Simulation summary

With SevenNet-0+D3(BJ) (machine-learned potential), we obtain for ordered LiAlSe1.5Te0.5 in No. 5 a ΔE_f of -0.98 eV per atom.
With PBEsol, we obtain for In5AlP3As3 in No. 156 a hole effective mass m_h* harmonically averaged over directions of 0.076 m₀, a G_H of 31.17 GPa, a Young's modulus (Voigt–Reuss–Hill average) of 80.36 GPa, a second-order elastic constant C11 of 111.6 GPa and a second-order elastic constant C12 of 43.05 GPa.